Calculated properties

With r²SCAN+rVV10, we obtain for orthorhombic PtGeS [Pca21, no. 29] a formation energy from the elements of -0.69 eV per atom.
Calculations on cubic CaPdSb [F-43m, no. 216] with r2SCAN yield a formation energy from the elements of -0.90 eV per atom.
With r2SCAN, we obtain for monoclinic KTaSiO5 [Cm, no. 8] a formation energy from the elements of -2.94 eV per atom.
Calculations on YZnAsO [P4/nmm] with r2SCAN yield a formation energy from the elements of -2.04 eV per atom.